- zinc-blende SiC, -1.2% [110] uniaxial strain: PBE hole effective mass mh* harmonically averaged over directions 0.502 mₑ, E_strained − E_unstrained 2.184 meV atom⁻¹, applied uniaxial stress (σ > 0 for tension) -5.717 GPa; vs experiment: unstrained SiC (3C, F-43m): hole mass = 0.45 m_e
- wurtzite ZnO (space group P63mc, No. 186), (0001)-plane biaxial strain: +0.75%: r2SCAN hole effective mass mh* harmonically averaged over directions 0.565 mₑ, E_strained − E_unstrained 0.926 meV atom⁻¹, mean biaxial stress (tension positive) 1.690 GPa; vs experiment: unstrained ZnO (P63mc): hole mass = 0.59 m_e (overall value)
- C2 Si1 Ti1 (space group P-4m2, No. 115): r2SCAN hole effective mass mh* harmonically averaged over directions 1.234 mₑ
- Hg1 Te3 Zn2 (space group I-4m2, No. 119): PBEsol hole effective mass mh* harmonically averaged over directions 0.086 mₑ, shear modulus (VRH average) 19.91 GPa, Hill Young's modulus EH 52.39 GPa, C11 78.25 GPa, C12 24.42 GPa
- Al1 In1 N2 (space group R-3m, No. 166), shear strain of +2.25% between the [1-100] and [0001] directions: LDA (remark: doubtful) hole effective mass mh* harmonically averaged over directions 0.661 mₑ
- cubic CdTe, +1.5% [001] uniaxial strain: PBEsol hole effective mass mh* harmonically averaged over directions 0.129 mₑ, shear modulus (VRH average) 14.10 GPa, Hill Young's modulus EH 37.97 GPa, E_strained − E_unstrained 0.575 meV atom⁻¹, applied uniaxial stress (σ > 0 for tension) 0.379 GPa; vs experiment: unstrained CdTe (F-43m): shear modulus = 14.2 GPa; unstrained CdTe (zincblende, F-43m): hole mass = 0.66 m_e (77 K), Young's modulus = 37 GPa
- antifluorite Li2Se: AM05 hole effective mass mh* harmonically averaged over directions 0.583 mₑ
- zinc-blende SiGe, pressure: 0.5 GPa: LDA hole effective mass mh* harmonically averaged over directions 0.165 mₑ
- C1 Li2 N2 (space group I4/mmm, No. 139), +1% [001] uniaxial strain: r2SCAN hole effective mass mh* harmonically averaged over directions 1.119 mₑ, E_strained − E_unstrained 0.392 meV atom⁻¹, applied uniaxial stress (σ > 0 for tension) 1.158 GPa
- rhombohedral KNbO3: GLLB-SC (remark: doubtful) hole effective mass mh* harmonically averaged over directions 1.756 mₑ
- Ga1 In1 N2 (space group P3m1, No. 156), +2.4% (0001) biaxial strain, out-of-plane dimension fixed: PBE (remark: doubtful: the gap is so narrow that the bands may be inverted) hole effective mass mh* harmonically averaged over directions 0.111 mₑ
- Ge1 Pt1 Zr1 (space group F-43m, No. 216): PBEsol hole effective mass mh* harmonically averaged over directions 0.393 mₑ, shear modulus (VRH average) 65.09 GPa, Hill Young's modulus EH 171.9 GPa, C11 224.8 GPa, C12 127.2 GPa
- CuAu-ordered InGaP2: WC hole effective mass mh* harmonically averaged over directions 0.172 mₑ
- BeTe (space group F-43m): PBE hole effective mass mh* harmonically averaged over directions 0.284 mₑ
- Au2 S1 (space group Pn-3m, No. 224), pressure: 1 GPa: rSCAN hole effective mass mh* harmonically averaged over directions 0.470 mₑ
- Al1 B2 N3 (space group Cmc21, No. 36): LDA hole effective mass mh* harmonically averaged over directions 0.701 mₑ, enthalpy of mixing ΔH_mix from the P63mc end members AlN and BN 152.7 meV atom⁻¹
- Sc2GaN3 (space group I4/mmm), -4.5% uniaxial strain along [001]: PBE hole effective mass mh* harmonically averaged over directions 0.369 mₑ
- cubic BAs (space group F-43m, No. 216), +4.5% [111] uniaxial strain: PBE+D3(BJ) hole effective mass mh* harmonically averaged over directions 0.243 mₑ, E_strained − E_unstrained 26.63 meV atom⁻¹, applied uniaxial stress (σ > 0 for tension) 13.53 GPa
- ZnCd3Se4 (space group Cm): PBEsol hole effective mass mh* harmonically averaged over directions 0.174 mₑ, shear modulus (VRH average) 16.96 GPa, Hill Young's modulus EH 46.07 GPa, highest Γ-point phonon frequency of the simulation cell 197.6 cm^-1, enthalpy of mixing ΔH_mix from the P63mc end members CdSe and ZnSe 13.64 meV atom⁻¹, Poisson's ratio from the Hill-averaged bulk and shear moduli 0.358
- Al1 In2 N3 (space group P-3m1, No. 164), +1.2% [0001] uniaxial strain: PBEsol hole effective mass mh* harmonically averaged over directions 0.655 mₑ, shear modulus (VRH average) 114.9 GPa, Hill Young's modulus EH 287.9 GPa, C11 362.5 GPa, C12 131.3 GPa
- zinc-blende ZnSe, +1% [001] uniaxial strain: LDA hole effective mass mh* harmonically averaged over directions 0.198 mₑ; vs experiment: unstrained ZnSe (F-43m): hole mass = 0.6 m_e (density-of-states)
- rock-salt CsF: LDA hole effective mass mh* harmonically averaged over directions 1.786 mₑ
- Ag3 Cl4 Rb1 (space group Pm-3m, No. 221): PBEsol hole effective mass mh* harmonically averaged over directions 0.819 mₑ, shear modulus (VRH average) 10.39 GPa, Hill Young's modulus EH 28.64 GPa, highest Γ-point phonon frequency of the simulation cell 284.8 cm^-1, Poisson's ratio from the Hill-averaged bulk and shear moduli 0.378, vL (polycrystal) 3.291 km s⁻¹
- zinc-blende BP (space group F-43m, No. 216), (001)-plane biaxial strain: +1.2%: LDA hole effective mass mh* harmonically averaged over directions 0.274 mₑ
- La1 Rb1 S2 (space group R-3m, No. 166), lattice fixed to that of KLaS2: PBEsol (remark: doubtful) hole effective mass mh* harmonically averaged over directions 0.718 mₑ
- Te1 Zn1 (space group F-43m, No. 216): LDA hole effective mass mh* harmonically averaged over directions 0.184 mₑ; vs experiment: hole mass = 0.68 m_e
- Ga1 N2 Y1 (space group P3m1, No. 156), (11-20)-plane biaxial strain: -1.5%: LDA (remark: doubtful) hole effective mass mh* harmonically averaged over directions 2.131 mₑ
- Na2 Te1 (space group Fm-3m, No. 225), (001)-plane biaxial strain: -0.8%: PBE hole effective mass mh* harmonically averaged over directions 0.646 mₑ, E_strained − E_unstrained 0.480 meV atom⁻¹, mean biaxial stress (tension positive) -0.291 GPa
- w-AlN, (0001)-plane biaxial strain: +1%: PBE+D3(BJ) hole effective mass mh* harmonically averaged over directions 0.658 mₑ, E_strained − E_unstrained 2.846 meV atom⁻¹, mean biaxial stress (tension positive) 4.421 GPa
- As2 Ba1 Mg2 (space group P-3m1, No. 164), lattice fixed to that of BaMg2Sb2: PBE hole effective mass mh* harmonically averaged over directions 0.207 mₑ
- zinc-blende AlP: r2SCAN hole effective mass mh* harmonically averaged over directions 0.363 mₑ
- Sc2InAlN4 (space group R3m): PW91 hole effective mass mh* harmonically averaged over directions 0.613 mₑ